Computed values

Q: What does RPBE give for Ag GB diffusion in fcc Rh (along the Σ3(112)[1-10] STGB) (remark: the same calculation in r2SCAN missed its lab check)?
A: The Ag–V pair migration energy along [1-10] (Rh sites) is 1.17 eV, the Ag–V pair migration energy along [11-1] (Rh sites) is 1.38 eV, the activation energy for migration of the Ag interstitial or interstitialcy along [1-10] is 1.00 eV and the activation energy for migration of the Ag interstitial or interstitialcy along [11-1] is 1.05 eV.